RPBE//r2SCAN+rVV10 run on hydroxylated monoclinic ZrO2(-111) surface bearing 2.3 terminal OH, 2.3 bridging OH and 2.3 H2O per nm², reaction O-H* + WF6 → O-WF5* + HF (first ligand exchange), calculated in a cell of 1.33 square nanometers (remark: r2SCAN+rVV10 missed its lab check on barriers; a higher saddle may lie on the way; the saddle covers only a later part of the step; the saddle covers only part of the step) finished: reverse energy barrier from the product state before desorption = 0.67 eV
r²SCAN run on a Si dangling bond (backed by two Si and one Ge) near the interface of SiO2 on Si0.75Ge0.25(110) strained to Si, 0.8 Å into the Si0.75Ge0.25 from interface 2, total charge +1, reaction: Si-H → bare Si + H in a nearby bond (remark: one path at one site in one model; the products have a lower arrangement; the same calculation in HSE06 missed its lab check) finished: activation energy of the reverse reaction = 0.58 eV
HSE06-D3(BJ)//r2SCAN+rVV10 run on bare Si(001)-(2×1) surface with rebonded SB steps, reaction C2H2(g) → C2H2* (addition to dangling bonds; one C atom bonds to each site) at two neighbouring rebonded atoms at a step's foot (bare Si and bare Si), cell cross-section 4.73 nm² parallel to the surface (remark: r2SCAN+rVV10 missed its lab check on barriers; a barrierless path may exist; a higher saddle may lie on the way; a lower path may exist; a structure isn't fully relaxed; the saddle may be that of another motion; the steps were kept buckled, though a level form with spins is lower in some methods) finished: reverse reaction barrier = 2.50 eV
HSE06 run on unsaturated bond on a Ge atom bonded to three other Ge atoms, close to the interface of Al2O3 on Ge(001), 0.7 Å into the Ge from interface 1, the upper (001) face of Ge against Al2O3, total charge 0, reaction: Ge-H + H2O → Ge-OH + H2 (remark: one path at one site in one model; an end point may not be fully relaxed; the climb out of an intermediate well exceeds this barrier; more than one step, with one saddle converged; not checked against measurements) finished: activation energy of the reverse reaction = 0.96 eV
r²SCAN run on Si dangling bond with one back bond each to Ge, O and Si near the SiO2/Si0.5Ge0.5(001) interface (Si0.5Ge0.5 strained to Si), 0.7 Å into the Si0.5Ge0.5 from interface 2, total charge 0, reaction: Si-H + HF → Si-F + H2 (remark: one path at one site in one model; the products have a lower arrangement; not checked against measurements) finished: activation energy of the reverse reaction = 1.64 eV, ΔE = E_final − E_initial = -0.44 eV
HSE06-D3(BJ)//r2SCAN+rVV10 with a ωB97M-V cluster correction run on α-cristobalite SiO2(101) with 4.9 single silanols per nm², etch step (*CH2)SiF3 + HF(g) + NH3(g) → *CH3 + NH3(g) + SiF4(g) (HF breaking the last Si-C back bond, with NH3 as the proton's relay), 1.63 nm² cell (remark: r2SCAN+rVV10 missed its lab check on barriers; a barrierless path may exist; a higher saddle may lie on the way; the saddle covers only a later part of the step; the saddle covers only part of the step) finished: backward activation energy E_a,b (adsorbed products as reference) = 1.71 eV
r2SCAN+rVV10 run on AlN(10-10) with full NH2 coverage of the surface Al sites and full H coverage of the surface N sites (one per site), reaction N-AlMe(OiPr)* + NH3 + NH3 → N-Al(NH2)(OiPr)* + CH4 + NH3 (co-reactant's ligand exchange; following N-H* + AlMe2(OiPr) → N-AlMe(OiPr)* + CH4; the grafted Al is bonded to one N and one NH2 of the surface), cell cross-section 0.93 nm² parallel to the surface (remark: this method missed its lab check on barriers; a higher saddle may lie on the way; the saddle covers only a later part of the step; the saddle covers only part of the step) finished: energy barrier of the reverse surface reaction, from adsorbed products = 2.38 eV
r²SCAN run on host Hf-O bond close to the interface of an amorphous HfO2 film on amorphous SiO2, 2.1 Å into the amorphous HfO2 from interface 1, total charge 0, reaction: among the atoms of Hf-O + NH3, a step that breaks Hf-O, Hf-O, Hf-O, Hf-O, Hf-O, Hf-O, Hf-O and N-H and forms Hf-O, Hf-N, Hf-O and O-H (remark: one path at one site in one model; a more direct path may be much lower; an end point may not be fully relaxed; the climb out of an intermediate well exceeds this barrier; more than one step, with one saddle converged; not checked against measurements) finished: activation energy of the reverse reaction = 0.05 eV
RPBE//r2SCAN+rVV10 run on SiC (4H polytype, (000-1) surface, each top C singly H-terminated), etch step (*Si)3CH + NF2(g) → (*Si)3C• + NHF2(g) (NF2• taking H), computational cell spanning 0.98 nm² in the surface plane (remark: r2SCAN+rVV10 missed its lab check on barriers; on the hexagonally stacked one of this polytype's two terraces; semilocal DFT tends to lower or remove radicals' barriers; the product is barely a minimum) finished: backward activation energy E_a,b (adsorbed products as reference) = 0.03 eV
HSE06-D3(BJ)//r2SCAN+rVV10 with a ωB97M-V cluster correction run on β-Si3N4(0001) surface with 6.0 NH2 groups and 6.0 NH groups per nm², etch step (*N)2(*NH)Ti(NH2) + HCl(g) → (*N)2(*NH)TiCl + NH3(g) (HCl replacing NH2; Ti in place of the reacting Si atom), computational cell spanning 1.50 nm² in the surface plane (remark: r2SCAN+rVV10 missed its lab check on barriers; a higher saddle may lie on the way; the saddle covers only a later part of the step; the saddle covers only part of the step) finished: backward activation energy E_a,b (adsorbed products as reference) = 0.15 eV
ωB97M-V//r2SCAN+rVV10 run on NiO (100) surface, no adsorbates, etch step SF4(g) → F (on 1 Ni) + SF3 (on 2 Ni and 1 O), with the surface's Ni-O parted (SF4 breaking its S-F bond), simulation cell with a 1.38 nm² cross-section parallel to the surface (remark: not checked against measurements; no Hubbard U; the path starts from an adduct; the saddle covers only a later part of the step; the saddle covers only part of the step) finished: E_a,rev = 0.20 eV
HSE06-D3(BJ)//r2SCAN+rVV10 run on adsorbate-free wurtzite ZnO(10-10), ligand transfer O* + TiF4 → O-TiF3* + F*, which hands F to a top Zn atom (originally bonded to 3 O), simulation cell with a 1.34 nm² cross-section parallel to the surface (remark: not checked against measurements; a higher saddle may lie on the way; includes a rearrangement of the surface; the ligand ends on another atom; the saddle may be that of another motion) finished: E_a,rev = 0.89 eV
RPBE//r2SCAN+rVV10 run on Ge(110):H (1 H per top Ge), etch step (*Ge)(*GeH)GeCl2 + HCl(g) → (*Ge)GeCl3 + *GeH2 (HCl breaking the Ge-Ge chain bond; once the site has reacted with 1 HCl), computational cell spanning 1.36 nm² in the surface plane (remark: r2SCAN+rVV10 missed its lab check on barriers; a higher saddle may lie on the way; other bonds change too; the saddle covers only a later part of the step; the saddle covers only part of the step) finished: activation energy of the reverse reaction = 0.75 eV
HSE06-D3(BJ)//r2SCAN+rVV10 run on (-111) surface of monoclinic HfO2, hydroxylated with 2.3 terminal and 2.3 bridging OH per nm², reaction O-H* + O-SiH3* → (O)2SiH2* + H2 (later ligand exchange; following O-H* + SiH3(NiPr2) → O-SiH3* + HNiPr2; the grafted Si is bonded to two O of the surface), calculated in a cell of 1.31 square nanometers (remark: r2SCAN+rVV10 missed its lab check on barriers; a higher saddle may lie on the way; the saddle covers only a later part of the step; the saddle covers only part of the step) finished: reverse energy barrier from the product state before desorption = 0.16 eV
r2SCAN+rVV10 run on bare (10-10)-oriented GaN substrate, etch step PF3(g) → F (on 1 Ga) + PF2 (on 1 Ga and 1 N), with the surface's Ga-N formed, and Ga-N parted (PF3 breaking its P-F bond), computational cell spanning 0.99 nm² in the surface plane (remark: not checked against measurements; the path starts from an adduct; the saddle covers only a later part of the step; the saddle covers only part of the step) finished: activation energy of the reverse reaction = 1.43 eV
r2SCAN+rVV10 run on (100) HfF4 surface, ligand transfer F* + AlCl(CH3)2 → CH3* + AlFCl(CH3), which hands CH3 to a top Hf atom (originally bonded to 6 F; already with 2 CH3 in place of as many F), simulation cell with a 1.52 nm² cross-section parallel to the surface (remark: this method missed its lab check on barriers; a lower path may exist; other bonds change too; the barrier may be largely the molecule's release from another site) finished: transition-state energy relative to the adsorbed products = 1.18 eV